crystal, space group, system, method, formation energy E_f [eV]
Al4Zr2C5, "R-3m, rhombohedral", "neutral vacant carbon site (next to 3 Al and 3 Zr), 44-atom cell, from the pure elements", MACE-MPA-0 (machine-learned potential), 0.65